Calculated properties

r2SCAN+rVV10 predicts that a single W adatom on one layer of pseudomorphic Rh on Cu(111) (remark: this method missed its lab check on metal adatoms; the program warned about an electronic state; the slab's magnetism may be an artefact; the added element's arrangement is assumed) has a ΔE_ads from the free atom (negative = exothermic) of -5.786 eV.
HSE06+D3(BJ)//r2SCAN+rVV10 gives a single Ga adatom on 4H-SiC(0001), with one H on each top Si atom (remark: the same calculation in r2SCAN+rVV10 missed its lab check on metal adatoms) a ΔE_ads from the free atom (negative = exothermic) of -0.532 eV.
rev-vdW-DF2 gives a single chromium adatom supported on monolayer SnS2 in the 1T phase (remark: the same calculation in r2SCAN+rVV10 missed its lab check on metal adatoms; a closer site of lower spin may have been missed; the program warned about an electronic state) a ΔE_ads from the free atom (negative = exothermic) of -3.647 eV.
r2SCAN+rVV10 predicts that a Ge monomer on bare InP(110) (remark: not checked against measurements) has a ΔE_ads from the free atom (negative = exothermic) of -2.594 eV.
r2SCAN+rVV10 gives a single B adatom on W(110) (remark: not checked against measurements) a ΔE_ads from the free atom (negative = exothermic) of -6.626 eV.
r2SCAN+rVV10 gives a single Al adatom on 1.5% biaxially tensile-strained Mo(110) (remark: this method missed its lab check on metal adatoms) a ΔE_ads from the free atom (negative = exothermic) of -4.269 eV.
rev-vdW-DF2 gives a single W adatom on monolayer h-BN under 3% of biaxial tension (remark: the same calculation in r2SCAN+rVV10 missed its lab check on metal adatoms; functionals disagree on its spin) a ΔE_ads from the free atom (negative = exothermic) of -0.520 eV.
r2SCAN+rVV10 gives an individual Pb atom on the (100) surface of Au (remark: this method missed its lab check on metal adatoms) a ΔE_ads from the free atom (negative = exothermic) of -4.003 eV.